Computed values

r2SCAN+rVV10 predicts that the etch step (*O)SiF3 + CHF3(g) → *OCHF2 + SiF4(g) (CHF3 breaking the last Si-O back bond; once the site has reacted with 2 HF) on α-cristobalite SiO2(101) with 4.9 F per nm² (1.63 nm² cell) has a zero-point vibrational energy (ZPVE) correction to the barrier height from the adsorbed state of -0.05 eV, a ZPE correction to the transition-state energy relative to the separated reactants of -0.03 eV, a ZPE correction to E_ads (before reaction) of 0.02 eV and a ZPE correction to the reaction energy (separated reactants → separated products) of 0.00 eV. rev-vdW-DF2 with HSE06 band edges gives B on Ta's site in B-Ta2O5 in C2/c (with the pure elements as reservoirs) (remark: not checked against measurements) a defect formation enthalpy with the Fermi energy at midgap of 4.94 eV and a ground-state defect charge for EF − EV = Eg/2 of -2 e. rev-vdW-DF2//r2SCAN+rVV10 predicts that the reaction Hf(NMe2)4 → Hf(NMe2)3* + NMe2* (Hf(NMe2)4 = tetrakis(dimethylamido)hafnium) at a full inhibitor layer of ethanol (bound by EtOH → C2H5O* + ½ H2; 5.7 per nm²), less one molecule per cell, on clean (0001) facet of Ru (supercell area of 1.57 nm²) (remark: not checked against measurements; a product has no bond to the surface, and might desorb; the inhibitors move aside, over an unknown barrier) has an energy of the adsorbed products relative to the separated reactants of -0.48 eV. r2SCAN+rVV10 predicts that the reaction Si-Si + H2 → Si-H + H-Si of one molecule with one Si-Si bond in a-SiC:H with 42 at.% H (modeled as Si40C44H60) (mean value for 3 representative bonds) (remark: this method missed its lab check on reaction energies; the glass is a bond-switching model) has a reaction energy relative to the gas-phase molecule and the pristine glass (negative = exothermic) of 0.68 eV.